Computed values

body-centred cubic tungsten (110) surface carrying one ruthenium adatom per surface cell, 114 Å² surface cell | PBEsol + Boltzmann transport (remark: the same calculation in r2SCAN missed its lab check) | diffuse scattering fraction 1 - p (0 for specular scattering): 0.303 | resistivity size-effect coefficient per surface, Δρ × t, thick-film limit, average over current directions: 4.06 μΩ cm nm | dρ/d(1/t) per surface in the thick-film limit, J ∥ [001]: 4.66 μΩ cm nm | dρ/d(1/t) per surface in the thick-film limit, J ∥ [11̄0]: 3.46 μΩ cm nm | diffuse-scattering cross-section of a single defect: 27.6 Å² | resistivity-thickness product increment from surface defects, per unit areal density (1 nm⁻²), referenced to the clean surface: 3.71 μΩ cm nm
gas-phase dissociation SbH2Ph⁻ → SbHPh + H⁻ | ωB97M-V//ωB97X-D3(BJ) (remark: not checked against measurements; the ion is at best metastable) | E_diss at 0 K: 1.56 eV
a-InGaZnO₄, O atom (neighbours Ga at 1.89 Å (which has 4 O), Ga at 2.04 Å (5 O), Zn at 2.08 Å (4 O), Zn at 2.16 Å (4 O); 3.71 Å from the defect) at an O vacancy (charge +2; the missing O was bonded to 1 Ga and 2 Zn; nearest metals Zn at 2.3 Å, Zn at 3.0 Å, Ga at 3.4 Å, Zn at 3.5 Å and Ga at 3.6 Å) | DFT-r2SCAN (remark: such values missed their lab check; a learned potential made the glass; includes a lasting rearrangement of the glass; the sign means little, as η is near 1) | ¹⁷O C_Q: 2.69 MHz | electric field gradient asymmetry parameter: 0.87
gaseous Mo(NMe2)3⁻, triplet, anion of: tris(dimethylamido)molybdenum | r2SCAN-D4//ωB97X-D3(BJ) | E_elec(S = 2) − E_elec(S = 1): 0.41 eV
hydrogenated amorphous SiCN with 39 atomic percent hydrogen (simulated as Si₃₆N₂₂C₂₈H₅₄), one CH4 molecule, at one cell's bottleneck, centred 1.97 Å from the nearest atom of the undisturbed glass, closest contact H to H 1.91 Å | r2SCAN on r2SCAN+rVV10 geometries (remark: not checked against measurements; the glass is a bond-switching model; one of the path's saddles is unconfirmed, so the barrier may be too low) | gas permeation barrier, taken as the maximum insertion energy along the easiest path through the glass with respect to the free gas: 0.93 eV | migration barrier from the lowest-energy site to the highest saddle point on the most favorable path through the glass: 0.87 eV
interstitial N₂ in amorphous InGaZnO_x (In:Ga:Zn = 10:1:1), Fermi level at the conduction band minimum, against N2 gas | DD-PBE0 (remark: a learned potential made the glass; not checked against measurements; without dispersion) | standard deviation of the defect formation energy over void-adjacent sites (q = 0): 0.46 eV
a-Si₃N₄ with 4.3 NH₂/nm² and 4.3 NH/nm², reaction W(CO)6 → W(CO)5* + CO, 1.16 nm² cell, gas at 10 Pa | transition-state theory on ωB97M-V//r2SCAN+rVV10 (remark: r2SCAN+rVV10 missed its lab check on sticking probabilities; its edge-sharing tetrahedra may be unusually reactive; one patch of a glass that a learned potential made; the slab has a lower form; with estimated vibrations) | log10 of the net rate per site in s⁻¹ at 150 °C, ignoring competing reactions: -10.5 | log10 of the net rate per site in s⁻¹ at 250 °C, ignoring competing reactions: -8.7 | log10 of the net rate per site in s⁻¹ at 350 °C, ignoring competing reactions: -7.4 | log10 of the net rate per site in s⁻¹ at 450 °C, ignoring competing reactions: -6.4
amorphous In-Zn mixed oxide with a molar In-to-Zn ratio of 1:5, O atom (neighbours Zn at 1.94 Å (which has 4 O), Zn at 2.00 Å (4 O), Zn at 2.01 Å (4 O), Zn at 2.04 Å (4 O); 2.44 Å from the defect) at interstitial H (charge 0; as H on metal; nearest metals Zn at 1.7 Å, Zn at 1.8 Å, Zn at 2.9 Å, Zn at 3.2 Å and Zn at 3.2 Å) | HSE06 on r2SCAN geometries (remark: a learned potential made the glass; this form is never the stable one in HSE06) | s-projected atomic spin population (PAW sphere): 0.008 electrons | p-projected spin density integrated over the atomic PAW sphere: 0.166 electrons
attack of aqueous F⁻ on the oxide of SiGe (modeled by the Ge(OH)₃-OSi(OH)₃ cluster) with rupture of the Ge–O bond, 3 further explicit waters, etchant at 1 mol/L, associative path | LC-ωPBE-D3(BJ)/SMD//B3LYP-D4 (remark: this method missed its lab check) | effective activation Gibbs energy at 25 °C (maximum rise above the lowest preceding minimum, reactants included): 62.0 kJ/mol | log10 of the pseudo-first-order Eyring rate constant per bond in s⁻¹ at 25 °C and 1 mol/L etchant: 1.9
the aqueous equilibrium [In(H2O)6]³⁺ + C3H3N2⁻ ⇌ [In(C3H4N2)(OH)(H2O)4]²⁺ + H2O, ligand, in any protonation state: pyrazole | LC-ωPBE-D3(BJ)/SMD//B3LYP-D4 with no outer waters (remark: the same calculation in ωB97M-V/SMD missed its lab check; the method's mean absolute error on like measurements is 8.8 log units) | log10 of the association constant at 25 °C: 25.9
gaseous BCl3(OMe2), name: trichloro(dimethyl ether)boron | PBE0-D3(BJ)//ωB97X-D3(BJ) (remark: not checked against measurements) | ionization energy without geometry relaxation: 10.01 eV | adiabatic ionisation energy: 9.65 eV | adiabatic electron affinity (optimised anion fragmented but still loosely held together): 1.76 eV
amorphous SiO₂ surface bearing 4.1 OH groups per nm², reaction [C2H3O2]* + Hf(MeCp)2Me(OMe) → Me* + [C2H3O2]Hf(MeCp)2(OMe) (Hf(MeCp)2Me(OMe) = methoxo(methyl)bis(methylcyclopentadienyl)hafnium) at a full inhibitor layer of acetic acid (bound by AcOH + OH* → C2H3O2* + H2O; 3.4 per nm²), less one molecule per cell,, 1.45 nm² cell, gas at 10 Pa | transition-state theory on ωB97M-V//r2SCAN+rVV10 (remark: not checked against measurements; an unconfirmed saddle; one patch of a glass that a learned potential made; the separated products may be too high; the slab has a lower form; with estimated vibrations) | log10 of the net rate per site in s⁻¹ at 150 °C, ignoring competing reactions: -14.1 | log10 of the net rate per site in s⁻¹ at 250 °C, ignoring competing reactions: -11.8 | log10 of the net rate per site in s⁻¹ at 350 °C, ignoring competing reactions: -10.2
free-standing (110) slab of tetragonal (P42/nmc) Hf₀.₅Zr₀.₅O₂ with 6 cation layers, indexed on a 3.6 × 3.6 × 5.2 Å cell, Hf and Zr in alternate planes, 2×1 cell, bare, held to its symmetry | r2SCAN+rVV10 (remark: not checked against measurements; keeps its phase only while its symmetry is held) | layer-resolved ECoN averaged over both slab faces, cation layer 1 from the surface: 4.9 | layer-resolved ECoN averaged over both slab faces, cation layer 2 from the surface: 6.2 | layer-resolved ECoN averaged over both slab faces, cation layer 3 from the surface: 6.6
I in place of one Al atom 4.4 Å below the Al/Ir-terminated IrAl(110) surface | RPBE on rescaled rev-vdW-DF2 geometries (remark: the same calculation in rev-vdW-DF2 missed its lab check on pure metals) | substitution energy of I for Al (I referenced to gas-phase HI minus ½ H₂, Al to solid Al): 7.68 eV
organosilicate glass (SiCOH) with CH2 as a quarter of its bridges (modelled as Si32C16O48H32), reaction Si-O + H2 → Si-H + H-O of one molecule with one Si-O bond, at one 1.63 Å bond picked as typical, with the attacked Si bonded to 4 O, and the leaving O to 2 Si at an angle of 144° to the bond | r2SCAN+rVV10 (remark: this method missed its lab check on reaction energies; the glass is a bond-switching model) | energy of reaction from the separated gas molecule and glass, negative when energetically favored: 1.50 eV
cyclo[CCCH₂CHCHCHCH₂CH]* + O* → cyclo[CCCH₂CHCHCCH₂CH]* + OH* on Rh(211) | harmonic transition-state theory on r2SCAN+rVV10//rev-vdW-DF2 (remark: the same calculation in rev-vdW-DF2 missed its lab check on barriers; the slab's lower magnetic state isn't used) | log₁₀(k1/s⁻¹), forward step, per site with θ = 1 for each adsorbed reactant, T = 200 °C: -7.6 | log₁₀(k1/s⁻¹), forward step, per site with θ = 1 for each adsorbed reactant, T = 300 °C: -4.0 | log₁₀(k1/s⁻¹), forward step, per site with θ = 1 for each adsorbed reactant, T = 400 °C: -1.5 | lg(k_rev/s⁻¹) at 300 °C, site-normalised, unit coverages: -3.2